Simulation summary

## wurtzite GaN in P63mc, Be on Ga's site next to Zn on Ga's site, charge -1, spin 1/2, about C1 symmetry, nucleus: Ga with 4 N at 1.94 to 1.95 Å, 1.95 Å from the atom with the most spin
DD-PBE0 on HSE06 geometries results
⁶⁹Ga nuclear quadrupole coupling eQV_zz/h: 6.53 MHz
spin density integrated over the atom's Voronoi cell: -0.004 electrons